DFT results

Calculations on SnPd₃Ni₃Sr₂ in P1 with SG4 yield a density of electronic states g(E) within roughly 0.4 eV on either side of the Fermi level of 0.776 states/eV per atom and a mixing energy relative to Sr₂Pd₆Sn and Sr₂Ni₆Sn in the C2/m structure of 10.23 meV per atom. With HSE06 hybrid DFT, we obtain for InNi₆Ta in P4/mmm (remark: doubtful: the average over energy may be far from the value at the Fermi level itself, and can even change the other way) a density of electronic states g(E) within roughly 0.4 eV on either side of the Fermi level of 0.162 states/eV per atom. With r2SCAN meta-GGA, we obtain for a Pt substitutional on Fe (Pt_Fe) in Ir₇Fe in I4/mmm (1 in 4) a density of electronic states g(E) within roughly 0.4 eV on either side of the Fermi level of 0.844 states/eV per atom, a spin polarization P close to the Fermi level of 1.64 % and a largest single-site spin moment (m_max) of 3.317 μ_B. Calculations on a neutral In-site vacancy (V_In) (site 3 of 6) in GaIn₆Te₄Se₃ in Cm (42-atom cell) with optB88-vdW yield a density of electronic states g(E) within roughly 0.4 eV on either side of the Fermi level of 0.367 states/eV per atom. With TM, we obtain for a neutral In-on-Ag antisite in Au2AgIn2Sn in P-4m2 (24-atom cell) (remark: doubtful) a density of electronic states g(E) within roughly 0.4 eV on either side of the Fermi level of 0.337 states/eV per atom. With DFT (PBEsol), we obtain for a Mg substitutional on Sc (Mg_Sc) (11-fold site) in AuIr₂Sc₄ in R-3m (1 in 16) a density of electronic states g(E) within roughly 0.4 eV on either side of the Fermi level of 0.564 states/eV per atom. Calculations on GaCoRuZr in F-43m with DFT (PBEsol) yield a density of electronic states g(E) within roughly 0.4 eV on either side of the Fermi level of 0.288 states/eV per atom. Calculations on Mo₃TiSe₃Te₅ in P1 with rVV10 (remark: doubtful: it relaxed to a cell whose proportions differ from the given one's by over 8%) yield a density of electronic states g(E) within roughly 0.4 eV on either side of the Fermi level of 0.494 states/eV per atom. With GAM, we obtain for HfY₂CaP₄ in P2/m a density of electronic states g(E) within roughly 0.4 eV on either side of the Fermi level of 0.153 states/eV per atom. Calculations on CoAg3Ti2Al2 in C222 with DFT (PBEsol) yield a density of electronic states g(E) within roughly 0.4 eV on either side of the Fermi level of 0.674 states/eV per atom. Calculations on Sb substituting for Sn (site 3 of 3) in Sn3Ge4 in P-1 (1 in 12) with DFT (PBEsol) yield a density of electronic states g(E) within roughly 0.4 eV on either side of the Fermi level of 0.163 states/eV per atom. With HSE06 hybrid DFT, we obtain for a neutral Pd antisite on the Mo site (Pd_Mo) in Pd₉MoMg₂ in P4/mmm (48-atom cell) a density of electronic states g(E) within roughly 0.4 eV on either side of the Fermi level of 0.579 states/eV per atom. With AM05, we obtain for a Bi substitutional on Sn (Bi_Sn) in SnNi₆Hf in P4/mmm (1 in 4) (remark: doubtful: the average over energy may be far from the value at the Fermi level itself, and can even change the other way) a density of electronic states g(E) within roughly 0.4 eV on either side of the Fermi level of 0.468 states/eV per atom. Calculations on a neutral Zn-site vacancy (V_Zn) in Zn₄CaSi₃ in P4/mmm (32-atom cell) with r2SCAN meta-GGA yield a density of electronic states g(E) within roughly 0.4 eV on either side of the Fermi level of 0.212 states/eV per atom. Calculations on Sc₈C₂N₃ in C2/m with DFT-LDA (remark: doubtful: the average over energy may be far from the value at the Fermi level itself, and can even change the other way) yield a density of electronic states g(E) within roughly 0.4 eV on either side of the Fermi level of 0.577 states/eV per atom. Calculations on Ir₃Sc₅ in P6₃/mcm with DFT-LDA yield a density of electronic states g(E) within roughly 0.4 eV on either side of the Fermi level of 0.805 states/eV per atom.